Calculated properties

When barium indium oxide (space group I-42m, tetragonal) is calculated with DFT-r2SCAN, the dE_g/dP is 29.5 meV/GPa, the theoretical dE_g/d ln V is -2.87 eV, the theoretical V(∂E$_g$^dir/∂V) is -1.79 eV and the bulk modulus is 97.3 GPa.
We ran DFT-r2SCAN on Ca$_2$Ag$_3$Au intermetallic (space group Cm, monoclinic) and found that its volume per atom is 22.8 Å³/atom.
When ZnGeAsP (space group I212121) is calculated with r²SCAN shifted to the HSE06 gap, the static refractive index n(0) is 3.29, the ion-clamped dielectric constant is 10.8, the index of refraction at 589 nm is 3.94, the optical birefringence (λ → ∞) is 0.038, the optical anisotropy Δn (589 nm) is 0.056 and the direct-transition absorption onset at α = 1 × 10⁴ cm⁻¹ is 1.77 eV.
We ran DFT-r2SCAN on YMnIrGe2 (space group I-4m2) and found that its formation energy per atom is -0.77 eV/atom.